DFT results

gas-phase dissociative electron attachment e⁻ + 1-C6H12 → CH3CH2CHCH2CHCH2⁻ + H, parent molecule: 1-hexene
functional: CCSD(T)//ωB97X-D3(BJ)
remark: not checked against measurements
E_th (thermochemical, 0 K): 4.03 eV